Calculated properties

crystal  space group  system  functional  remark  result
In-Zn-O in the amorphous phase (In:Zn at. ratio 2:1)  -  In atom (bonded to 5 O at 2.06 to 2.24 Å), defect-free, melt-quenched sample 3  LAK on r2SCAN geometries  such values missed their lab check, which had only other elements; a learned potential made the glass; the sign means little, as η is near 1  ¹¹⁵In nuclear quadrupole coupling constant (C_Q) 95 MHz
clean Ir(111)  -  ordered monolayer of the carboxylic acid C12H24O2 (R-COOH → RCOO* + ½ H2, R = undecyl), Γ = 4.49 molecules nm⁻², 2/cell  rev-vdW-DF2  this kind of calculation missed its lab check  adlayer thickness from the outermost atom of the uncoated surface to that of the adsorbates, disregarding hydrogen 13.8 angstrom
pristine anatase TiO$_2$(101)  -  surface Ti atom (bonded to 5 O, and to F of the adsorbate; 0.8 Å below the adsorbate-free surface's top heavy atom; one of 2 alike) beside intact adsorbed hexafluorobutadiene, 0.86 nm⁻² coverage  PBEsol ΔSCF on r2SCAN+rVV10 geometries  its lab check passed, but had no case like this; at best metastable, as a reacted form is lower; less sure, as electrons probably drifted into a level that the hole pulls down; less sure for a transition metal in a compound  Ti 2p3/2 BE shift from the substrate signal -0.08 eV
sapphire (Al$_2$O$_3$)  -  Y substitutional on Al paired with a Zn substitutional on Al (Y$_\text{Al}$–Zn$_\text{Al}$), most favourable atomic arrangement for each defect charge  HSEsol  not checked against measurements  lowest principal elastic dipole moment at charge -1 and E$_F$ = E$_v$ (positive sign: defect expands the lattice) 19.4 eV; middle eigenvalue of the elastic dipole tensor, charge state -1, E$_F$ at the valence band maximum (positive for lattice expansion) 34.9 eV; largest elastic dipole eigenvalue at charge -1, Fermi energy at the valence-band maximum (positive if the lattice expands) 39.1 eV
wurtzite AlN  -  Co substitutional on Al (Co$_\text{Al}$), charge 0, spin 2, about Cs symmetry, nucleus: Al with 4 N at 1.88 to 1.90 Å, 3.09 Å from the atom with the most spin  DD-PBE0 on HSE06 geometries  the isotropic part lacks core polarization  ²⁷Al isotropic hyperfine coupling constant 1.53 MHz; ²⁷Al anisotropic hyperfine constant b (A∥ = a + 2b) 0.75 MHz
a-Al$_3$O$_3$N  -  one Kr atom, lowest-energy site in one cell, centered 2.11 Å from the nearest atom of the pristine glass, shortest contact Kr–O 2.55 Å  rev-vdW-DF2 on r2SCAN+rVV10 geometries  not checked against measurements; a learned potential made the glass  dissolution energy (referenced to the free gas, negative if favorable) 2.89 eV
bare Mo(110)  -  band of the Mo-C stretch of C bonded to three Mo, O and W (the lower in wavenumber of 2 such; one mode per cell) at the reacting site after the step W(CO)6 → W(CO)5* + CO*, 1.1 nm² cell  r2SCAN+rVV10  such values missed their lab check in r2SCAN+rVV10; the product may have lower forms  ω$_{harm}$ 341 cm-1
gas-phase dissociative ionization e⁻ + Ni(OH)(iPr-amd) → Ni(iPr-amd) + OH⁺ + 2 e⁻  -  iPr-amd: N,N'-diisopropylacetamidinato  B2GP-PLYP-D3(BJ)//ωB97X-D3(BJ)  not checked against measurements  thermochemical threshold at 0 K 16.34 eV
2×1-reconstructed Si(100) slab with both atoms of every dimer singly Cl-terminated  -  surface Cl atom (with no bond; accepting an H bond from O; 1.0 Å below the adsorbate-free surface's top heavy atom) beside reacted BuPO3H2 (bonded to the surface, from which Cl came loose), 0.42 nm⁻² coverage  r2SCAN ΔSCF on r2SCAN+rVV10 geometries  its lab check passed, but had no case like this; other products may be lower  binding energy E$_b$ of the chlorine 2p3/2 level with respect to the vacuum level of the surface without adsorbates (calibrated to one measured line) 202.98 eV
amorphous Ga-Zn oxide (Ga:Zn = 1:5)  -  O atom (neighbours Ga at 1.79 Å (which has 4 O), Zn at 1.92 Å (4 O), Zn at 1.93 Å (4 O)), defect-free, quenched sample 2, 1 eV broadening, energy scale calibrated to ZnO's measured peak  r2SCAN with a full core hole  such values missed their lab check; a learned potential made the glass  photon energy at which the O K-edge absorption cross section first reaches 0.25 Mb 532.02 eV; O K-edge absorption centroid position in the 528–548 eV window 538.67 eV; O K-edge XAS peak position (1st of 2 peaks) 536.3 eV; energy position of oxygen K-edge XANES peak 2 of 2 543.9 eV
ordered AlSb$_{0.5}$As$_{0.5}$  P$\bar{4}$m2  Ir substitutional on Al (Ir$_\text{Al}$), alloy with an ordered atomic arrangement  DD-RSH-CAM  -  emission FWHM at 300 K for electron capture in charge state +1 0.24 eV
decomposition of adsorbed RuH$_2$(PF$_3$)$_4$ to adsorbed RuH$_2$(PF$_3$)$_3$ and adsorbed PF$_3$ on Ru(0001) with 7.5 preadsorbed O atoms per nm²  -  surface cell area 1.59 nm²  harmonic transition-state theory on RPBE//rev-vdW-DF2  an earlier saddle may be higher; may be too fast, as any rise to the separated fragments isn't counted; further bonds break past the saddle  log10 of the reactive sticking probability at 300 °C, assuming no blocking by the layer -22.6
amorphous HfO$_2$ with 6.7 OH/nm²  -  loss peak (mostly the O-H stretch of hydrogen-bonded OH bonded to two Hf) in the infrared difference spectrum (after less before, reacting groups only, field normal to the surface, 20 cm-1 line width) of the step O-H* + SiMe3(NMe2) → O-SiMe3* + HNMe2, cell area 1.2 nm²  r2SCAN+rVV10  not checked against measurements; one small patch, and a learned potential made the glass; the product may have lower forms  equivalent single-line IR intensity of the bleach (peak-height basis, per cell) 7.5 km/mol
interstitial Ge in amorphous ZrO$_2$  -  defect charge 0, energetically preferred site of each cell, arithmetic mean over cells  PBEsol on r2SCAN geometries  not checked against measurements; a learned potential made the glass; charge or spin leaves the guest in some cells  E$_{sol}$ vs. bulk Ge 1.94 eV; solution energy referenced to the isolated Ge atom -2.21 eV
amorphous In-Ga oxide (In:Ga = 1:1)  -  O atom (of a hydroxyl; neighbours In at 2.09 Å (which has 6 O), In at 2.23 Å (5 O); H at 0.980 Å; 0.98 Å from the defect) at interstitial H (charge -1; as a hydroxyl; nearest metals Ga at 2.4 Å, In at 2.5 Å, In at 2.6 Å, Ga at 2.6 Å and Ga at 2.8 Å)  DFT-r2SCAN  such values missed their lab check; a learned potential made the glass; it may ionize in a larger cell; metals trap two of the electrons, and in HSE06 such forms are almost never as stable as charge +1; includes a lasting rearrangement of the glass; the sign means little, as η is near 1  NQCC C_Q for ¹⁷O 4.63 MHz; quadrupole asymmetry parameter η 0.94
*CH$_3$COH → *CH$_3$CO + *H over Pt(111)  -  -  harmonic transition-state theory on r2SCAN+rVV10//rev-vdW-DF2  the same calculation in rev-vdW-DF2 missed its lab check on barriers  log10 k$_{fwd}$ (s⁻¹) at 200 °C 11.5; log10 k$_{fwd}$ (s⁻¹) at 300 °C 11.7; log10 k$_{fwd}$ (s⁻¹) at 400 °C 11.9; log10 of the reverse rate coefficient in s⁻¹ per surface site at 300 °C, for unit coverages of the reacting species 8.7
amorphous oxide with a metal composition of In:Ga:Zn = 3:1:1  -  Zn atom (neighbours O at 1.95, 1.97, 2.03 and 2.07 Å; nearest metal In at 3.10 Å), defect-free, melt-quenched sample 5  HSE06 ΔSCF on r2SCAN geometries  not checked against measurements; a learned potential made the glass  zinc 2p core-level binding energy minus its mean value in the film without defects 0.12 eV
amorphous oxide with a metal composition of In:Ga:Zn = 4:1:1  -  O atom (bonded to 1 In, 1 Ga and 1 Zn; 3.70 Å from the defect) at an O vacancy (charge +2; the missing O was bonded to 2 In and 1 Zn; nearest metals Zn at 1.9 Å, In at 1.9 Å, In at 2.3 Å, In at 3.1 Å and In at 3.2 Å)  LAK on r2SCAN geometries  such values missed their lab check; a learned potential made the glass  NQCC C_Q for ¹⁷O -3.40 MHz
Mo((CH$_3$)$_3$CN)(N(CH$_3$)$_2$)2* → Mo(N(CH$_3$)$_2$)2* + (CH$_3$)$_3$CN* at the Si-terminated Mo$_5$Si$_3$(110) surface  -  -  RPBE//rev-vdW-DF2  this method puts whole depositions too far uphill  ΔE$_{rxn}$ (species adsorbed separately) -1.00 eV
the gas-phase dissociative ionization e⁻ + Si(iBu)F3 → Si(iBu)F2 + F⁺ + 2 e⁻  -  -  CCSD(T)//ωB97X-D3(BJ)  not checked against measurements  thermochemical threshold at 0 K 24.44 eV
extra Zn atom at an interstitial site near the amorphous HfO$_2$/amorphous InGaZn$_4$O$_7$ interface  -  0.5 Å into the amorphous HfO2 from interface 2, bonded to 5 O at charge +2  DFT-HSE06  one site in one model  net spin magnetic moment in charge state +2 0.00 μ_B; distance from the Zn atom to its nearest bonded neighbor, O, in the +2 charge state 1.968 angstrom; IAO atomic charge of Zn for the defect in charge state +2 1.52 e
amorphous Si$_2$N$_2$O surface with 1.7 NH$_2$/nm², 3.4 OH/nm² and 3.4 NH/nm²  -  etch step (*NH)2(*O)Si(OH) + HCl(g) → (*NH)2SiCl(OH) + *OH (HCl breaking the Si-O back bond), cleavage of the 1.66 Å bond of the Si initially coordinated by O at 1.62 and 1.66 Å and N at 1.70 and 1.73 Å, cell area 1.18 nm²  RPBE//r2SCAN+rVV10  not checked against measurements; one patch of a glass that a learned potential made; one site of one small amorphous model; the surface is metastable, as it has a lower form  reaction energy ΔE at the best site identified (product minus isolated reactants) 0.00 eV
gaseous Rh(PF3)4  -  name: tetrakis(trifluorophosphine)rhodium  binary-encounter-Bethe (BEB) theory on G0W0 levels//ωB97X-D3(BJ)  not checked against measurements  ionization rate constant K$_{iz}$ for Maxwellian electrons at T$_e$ = 2 eV 4.9e-16 m³/s; ionization rate constant K$_{iz}$ for Maxwellian electrons at T$_e$ = 3 eV 3.6e-15 m³/s; ionization rate constant K$_{iz}$ for Maxwellian electrons at T$_e$ = 5 eV 2.5e-14 m³/s; ionization rate constant K$_{iz}$ for Maxwellian electrons at T$_e$ = 10 eV 1.5e-13 m³/s
cubic Y$_2$O$_3$  -  Hf substitutional on Y paired with a Si substitutional on Y (Hf$_\text{Y}$–Si$_\text{Y}$), most favourable atomic arrangement for each defect charge  DFT-HSE06  the pair may not be bound; not checked against measurements  shift of the defect formation energy on -1.5% hydrostatic volume change, q = +2, Fermi level pinned at the valence band maximum -270 meV; shift of the defect formation energy on +1.5% hydrostatic volume change, q = +2, Fermi level pinned at the valence band maximum 250 meV; formation energy shift for q = +2 at E$_F$ = E$_V$ under -2% in-plane biaxial strain on (001), energetically preferred orientation -386 meV; formation energy shift for q = +2 at E$_F$ = E$_V$ under +2% in-plane biaxial strain on (001), energetically preferred orientation 320 meV; change in defect formation energy at -1% strain under uniaxial stress along [110] for charge state +2, most favorable orientation, Fermi level at the VBM -94 meV; change in defect formation energy at +1% strain under uniaxial stress along [110] for charge state +2, most favorable orientation, Fermi level at the VBM 33 meV
aqueous conversion of [Co(NO3)(OH)(H2O)4]⁺ (octahedral, singlet, ligand bound by 1 O) to [Co(NO3)(OH)(H2O)4]⁺ (octahedral, quintet, ligand bound by 1 O)  -  ligand, in any protonation state: nitrate  ωB97M-V/SMD//B3LYP-D4 with no outer waters  not checked against measurements; a closed shell was kept, though an open one is lower  standard Gibbs energy difference (products − reactants) at 25 °C 8.2 kJ/mol
N-adsorbed NiSi(010) (10.6 atoms/nm² on the bare surface, Pnma setting with b shortest)  -  removal of one surface atom as Ni(g), 1.13 nm² surface cell  RPBE//r2SCAN+rVV10  not checked against measurements; a rebuilt layer, which a real surface needn't reach; an upper bound; the starting surface has a lower form  removal energy of the most easily removed site found, with surface species providing any ligands 4.53 eV
amorphous In-Zn oxide (In:Zn = 1:2)  -  O atom (bonded to 2 In and 2 Zn; 3.59 Å from the defect) at interstitial H (charge -1; as H on metal; nearest metals Zn at 1.7 Å, Zn at 1.7 Å, Zn at 2.6 Å, Zn at 2.7 Å and Zn at 2.9 Å)  DFT-r2SCAN  not checked against measurements; a learned potential made the glass; usually not the lowest form at this charge; includes a lasting rearrangement of the glass; without the cell's charged background, about 0.2 eV higher per unit of positive charge; with the core hole its sign may differ  initial-state O 1s core-level binding energy shift relative to the O average in the defect-free film -0.25 eV; initial-state O 1s core-level binding energy shift relative to the same atom in the defect-free structure -0.09 eV
amorphous oxide with a metal composition of In:Ga:Zn = 1:3:6  -  O atom (bonded to 1 In, 1 Ga and 1 Zn; 2.91 Å from the defect) at an O vacancy (charge +2; the missing O was bonded to 1 Ga and 2 Zn; nearest metals Zn at 2.3 Å, Zn at 2.4 Å, Ga at 2.5 Å, Zn at 2.9 Å and Ga at 3.0 Å)  HSE06 on r2SCAN geometries  such values missed their lab check; a learned potential made the glass  NQCC C_Q for ¹⁷O 5.83 MHz
[Sb(C$_{10}$H$_{13}$N$_2$O$_8$)] species in an aqueous medium  -  roughly square pyramidal, singlet, ligand bound by 2 amine N and 3 carboxyl O, protonated at carboxyl O; ligand, in any protonation state: ethylenediaminetetraacetate  B3LYP-D4/C-PCM with no outer waters  -  d(O–H) of the most positively charged hydrogen 0.977 angstrom; zero-point vibrational energy 657.6 kJ/mol; number of atoms coordinated to Sb 5
GaF3(01-12) at its fivefold site  -  ligand transfer F* + AlH(CH3)2 → H* + AlF(CH3)2, which hands H to a top Ga atom (originally bonded to 5 F), 2.01 nm² cell  rev-vdW-DF2//r2SCAN+rVV10  r2SCAN+rVV10 missed its lab check on barriers; a barrierless path may exist; a higher saddle may lie on the way; a lower path may exist; the saddle covers only a later part of the step; the saddle may be that of another motion  intrinsic activation energy (relative to the adsorbed reactant) 0.12 eV; apparent activation barrier relative to the separated reactants -2.46 eV; overall energy barrier, desorption included (largest energy rise from any state to any later state) 2.05 eV
substitutional Mo on the Si site 2.8 Å below the Si/Ti-terminated C54-TiSi$_2$(131) surface  -  c > b > a cell setting  RPBE on rescaled rev-vdW-DF2 geometries  the same calculation in rev-vdW-DF2 missed its lab check on pure metals  energy to replace one silicon atom with molybdenum using the elemental solids as reservoirs 1.20 eV; energy of the impurity at this site relative to the same kind of site 4.6 Å deep (negative means more stable here) -0.44 eV
zinc-blende AlAs  -  C substitutional on As paired with interstitial H (C$_\text{As}$–H$_\text{i}$), charge 0, C3v symmetry, local vibrational mode: the 5th highest of 9, mostly of atoms other than the defect's H and C, 2-fold degenerate, in a phonon gap  DFT-r2SCAN  -  proportion of the vibrational mode's kinetic energy carried by an Al neighbour 2.02 Å away from the C of the defect (greatest share of 3 such neighbours) 0.23; proportion of the vibrational mode's kinetic energy carried by an Al neighbour 2.02 Å away from the C of the defect (2nd greatest share of 3 such neighbours) 0.21; mode kinetic energy fraction on Al at 2.02 Å from the defect C atom (3rd highest value among 3 such neighbors) 0.20